DFT results

Formula & Case & Functional & Remark & Solute segregation energy to the lowest-energy site from a substitutional site in bulk Mo (negative if bound) [eV] \\
\hline
Sb at the Σ13 symmetric tilt grain boundary of bcc Mo with boundary plane (510) and tilt axis [001] & one solute atom per 0.76 nm² & PBEsol & the same calculation in r2SCAN missed its lab check & -1.11 \\